Simulation summary

Calculations on CrGaSe3 in Cmc21 with r2SCAN yield a net magnetization of 0.6 μ_B/atom.